DFT results

BaMo2H8 (Cm) by r2SCAN -> interband contribution to ε2 at 3 eV 5.9, interband contribution to ε2 at 5 eV 5.2
trigonal InTiS2 (P3m1) by r²SCAN+rVV10 -> interband contribution to ε2 at 3 eV 5.1, interband contribution to ε2 at 5 eV 8.7
orthorhombic V3CSb (Cmcm) by r2SCAN -> nearest-neighbour V–C distance 2.01 Å, nearest-neighbour V–Sb distance 2.75 Å
monoclinic Cu2InSe2S (Cc) by r2SCAN -> 3d orbital population per Cu atom (occupied states) 9.6, occupied Cu 3d band centre relative to EF -2.20 eV, 5s orbital population per In atom (occupied states) 1.0, occupied In 5s band centre relative to EF -6.50 eV, 5p orbital population per In atom (occupied states) 1.5, 4p orbital population per Se atom (occupied states) 4.7
monoclinic Ca(O2)Br (C2/m) by HSE06 -> computed minimum direct energy gap 1.97 eV, computed band gap including spin-orbit coupling 1.91 eV
monoclinic C10H10FeN12O2 (P21/c) by r²SCAN+rVV10 -> average Bader volume per Fe atom 8.3 Å^3, average Bader volume per C atom 8.8 Å^3, average Bader volume per O atom 16.4 Å^3, average Bader volume per N atom 13.0 Å^3, average Bader volume per H atom 4.1 Å^3
Eu2Zn2P3 (C2/m) by r2SCAN -> interband contribution to ε2 at 3 eV 10, interband contribution to ε2 at 5 eV 12
triclinic C2H8CdN4O8Re2S2 (P-1) by r²SCAN+rVV10 shifted to the HSE06 gap -> refractive index n for 589 nm light polarised at 31° to the c axis 1.89, n (λ = 589 nm, E at 39° to b) 1.99, RI at 589 nm (vibration direction 58° from a) 2.03
Au3In2Ga2 (C2/m) by r2SCAN -> CIE 1976 lightness 88, a* 0.00, yellowness (b*) -1, C* value in CIELAB color space 1
monoclinic PdSO4 (Cc) by r²SCAN+rVV10 -> hole DOS effective mass 26 m_0, NV (300 K) 3.3e+21 cm⁻³, ΔE(VB1–VB2) 0.00 eV
monoclinic CaCd2Br6 (C2/m) by r²SCAN+rVV10 -> nearest-neighbour Cd–Br distance 2.78 Å, nearest-neighbour Ca–Br distance 2.87 Å
tetragonal NaSr2UF8 (I4/mmm) by r²SCAN+U -> opposite-spin valence band edge below the VBM 5.72 eV, CBM offset between the two spin channels 0.11 eV